Simulation summary

| compound | system | theory | remark | initial-state oxygen 1s core-electron binding energy minus its mean value in the film without defects [eV] | initial-state O 1s core-level binding energy shift relative to the same atom in the defect-free structure [eV] |
|---|---|---|---|---|---|
| amorphous indium gallium oxide with an atomic In:Ga ratio of 2:1 | O atom (bonded to 3 In; 2.59 Å from the defect) at an O vacancy holding two H (charge 0; as two H on metals; the missing O was bonded to 1 In and 2 Ga; nearest metals Ga at 2.0 Å, Ga at 2.1 Å, In at 2.4 Å, In at 2.9 Å and Ga at 3.6 Å) | r2SCAN meta-GGA | not checked against measurements; a learned potential made the glass; with the core hole its sign may differ | -0.56 | 0.02 |
| amorphous gallium zinc oxide with an atomic Ga:Zn ratio of 1:5 | O atom (bonded to 4 Zn; 3.15 Å from the defect) at interstitial H (charge -1; as H on metal; nearest metals Zn at 1.6 Å, Zn at 1.7 Å, Zn at 3.1 Å, Zn at 3.5 Å and Ga at 3.5 Å) | r2SCAN meta-GGA | not checked against measurements; a learned potential made the glass; usually not the lowest form at this charge; includes a lasting rearrangement of the glass; without the cell's charged background, about 0.2 eV higher per unit of positive charge; with the core hole its sign may differ | 0.34 | -0.22 |
| In-Ga-Zn oxide (amorphous, 3:2:1 metal atomic ratio) | O atom (bonded to 2 In, 1 Ga and 1 Zn; to 1 In, 1 Ga and 1 Zn without the defect; 2.71 Å from the defect) at an O vacancy (charge +2; the missing O was bonded to 1 In and 2 Ga; nearest metals Ga at 1.7 Å, In at 2.3 Å, Ga at 2.9 Å, Ga at 3.0 Å and In at 3.5 Å) | r2SCAN meta-GGA | not checked against measurements; a learned potential made the glass; without the cell's charged background, about 0.2 eV higher per unit of positive charge; with the core hole its sign may differ | 0.19 | 0.39 |
| In-Ga-Zn oxide (amorphous, 3:1:1 metal atomic ratio) | O atom (bonded to 3 In and 1 Zn; 2.55 Å from the defect) at an O vacancy holding one H (charge +1; as H on metal; the missing O was bonded to 2 In and 2 Zn; nearest metals Zn at 1.9 Å, Zn at 1.9 Å, In at 2.1 Å, In at 2.5 Å and Zn at 3.7 Å) | r2SCAN meta-GGA | not checked against measurements; a learned potential made the glass; without the cell's charged background, about 0.2 eV higher per unit of positive charge; with the core hole its sign may differ | 0.18 | 0.24 |
| a-In2O3 | O atom (bonded to 4 In; 3.90 Å from the defect) at interstitial H (charge -1; as a hydroxyl; nearest metals In at 2.5 Å, In at 2.6 Å, In at 2.7 Å, In at 2.8 Å and In at 2.9 Å) | r2SCAN meta-GGA | not checked against measurements; a learned potential made the glass; it may ionize in a larger cell; metals trap two of the electrons, and in HSE06 such forms are almost never as stable as charge +1; includes a lasting rearrangement of the glass; without the cell's charged background, about 0.2 eV higher per unit of positive charge; with the core hole its sign may differ | -0.33 | -0.50 |
| amorphous indium zinc oxide with an atomic In:Zn ratio of 5:1 | O atom (bonded to 4 In; 3.97 Å from the defect) at interstitial H (charge -1; as H on metal; nearest metals In at 1.8 Å, In at 1.9 Å, Zn at 2.2 Å, Zn at 3.5 Å and In at 3.5 Å) | r2SCAN meta-GGA | not checked against measurements; a learned potential made the glass; usually not the lowest form at this charge; without the cell's charged background, about 0.2 eV higher per unit of positive charge; with the core hole its sign may differ | 0.20 | 0.02 |
| a-Ga2O3 | O atom (bonded to 3 Ga; 3.02 Å from the defect) at an O vacancy holding one H (charge +1; as H on metal; the missing O was bonded to 3 Ga; nearest metals Ga at 1.9 Å, Ga at 2.0 Å, Ga at 2.4 Å, Ga at 2.8 Å and Ga at 3.6 Å) | r2SCAN meta-GGA | not checked against measurements; a learned potential made the glass; without the cell's charged background, about 0.2 eV higher per unit of positive charge; with the core hole its sign may differ | 0.09 | 0.18 |
| amorphous InGaZnO4 | O atom (bonded to 2 Ga and 1 Zn; 2.83 Å from the defect) at interstitial H (charge -1; as H on metal; nearest metals Ga at 1.7 Å, Zn at 1.7 Å, Zn at 2.7 Å, Ga at 3.3 Å and Ga at 3.3 Å) | r2SCAN meta-GGA | not checked against measurements; a learned potential made the glass; usually not the lowest form at this charge; includes a lasting rearrangement of the glass; without the cell's charged background, about 0.2 eV higher per unit of positive charge; with the core hole its sign may differ | 0.44 | 0.03 |
| In-Ga-Zn oxide (amorphous, 2:1:2 metal atomic ratio) | O atom (bonded to 3 In and 1 Zn; 2.71 Å from the defect) at two interstitial H from a split H2 (charge 0; as one H on metal and a hydroxyl; the metals nearest to either H are In at 1.9 Å, Zn at 2.4 Å, Zn at 2.4 Å, Zn at 2.5 Å and Zn at 2.5 Å) | r2SCAN meta-GGA | not checked against measurements; a learned potential made the glass; with the core hole its sign may differ | -0.34 | -0.26 |
| amorphous gallium zinc oxide with an atomic Ga:Zn ratio of 1:1 | O atom (bonded to 2 Ga and 1 Zn; 3.02 Å from the defect) (the lower in shift of 2 such) at an O vacancy holding two H (charge 0; as two H on metals; the missing O was bonded to 2 Ga and 1 Zn; nearest metals Ga at 1.8 Å, Ga at 2.1 Å, Zn at 2.1 Å, Ga at 3.5 Å and Zn at 3.7 Å) | r2SCAN meta-GGA | not checked against measurements; a learned potential made the glass; with the core hole its sign may differ | 0.17 | 0.09 |
| amorphous indium zinc oxide with an atomic In:Zn ratio of 1:3 | O atom (bonded to 2 In and 1 Zn; to 2 In and 2 Zn without the defect; 2.66 Å from the defect) at an O vacancy (charge +2; the missing O was bonded to 1 In and 4 Zn; nearest metals Zn at 2.0 Å, Zn at 2.1 Å, Zn at 2.3 Å, In at 2.4 Å and Zn at 3.0 Å) | r2SCAN meta-GGA | not checked against measurements; a learned potential made the glass; includes a lasting rearrangement of the glass; without the cell's charged background, about 0.2 eV higher per unit of positive charge; with the core hole its sign may differ | -0.04 | -0.27 |
| amorphous gallium zinc oxide with an atomic Ga:Zn ratio of 5:1 | O atom (bonded to 3 Ga; 3.04 Å from the defect) at an O vacancy (charge 0; the missing O was bonded to 2 Ga and 1 Zn; nearest metals Ga at 1.6 Å, Ga at 1.6 Å, Zn at 2.3 Å, Ga at 2.9 Å and Ga at 3.2 Å) | r2SCAN meta-GGA | not checked against measurements; a learned potential made the glass; with the core hole its sign may differ | 0.54 | 0.02 |